Calculated properties

r2SCAN+rVV10 run on a free-standing (110) film of 6 cation layers cut from α-PbO2-type (Pbcn) SnO2, indexed on a 4.7 × 5.7 × 5.2 Å cell, bare (remark: not checked against measurements) finished: surface stress along the 5.23 Å cell edge (tensile positive) = -1.85 N/m, surface stress component perpendicular to the 5.23 Å axis (positive in tension) = -1.13 N/m, magnitude of the shear component of the surface stress along the 5.23 Å axis = 0.00 N/m
r2SCAN+rVV10 run on m-ZrO₂ (1̄01) slab in vacuum (P21/c, 8 cation layers), 35 Å² surface cell, 5 H₂O added to each of the top and bottom faces (remark: not checked against measurements) finished: surface stress along the 5.23 Å cell edge (tensile positive) = 0.32 N/m, surface stress component perpendicular to the 5.23 Å axis (positive in tension) = 1.52 N/m, magnitude of the shear component of the surface stress along the 5.23 Å axis = 0.00 N/m